Simulation summary

We ran MEAM (force field) on Pd (Fm-3m) (-2% biaxial strain in the (001) plane) and found that its energy relative to the unstrained cell is 6.125 meV/atom and its mean in-plane stress, positive in tension is -3.533 GPa.
We ran DFT (LDA) on MoS2Se2W (#187) (uniaxially strained by -2% along [1-100]) and found that its energy relative to the unstrained cell is 5.013 meV/atom and its uniaxial stress, positive in tension is -4.463 GPa.
We ran PET-OMat-S (machine-learned potential) on HgS (#186) (sheared by +3.38% between the [11-20] and [1-100] axes) and found that its energy relative to the unstrained cell is 1.461 meV/atom and its shear stress is 0.522 GPa.
We ran DFT-PBE on CoSiV (#216) (under uniaxial strain of +3% in the [001] direction, other dimensions fixed) and found that its energy relative to the unstrained cell is 10.95 meV/atom and its uniaxial stress, positive in tension is 8.667 GPa.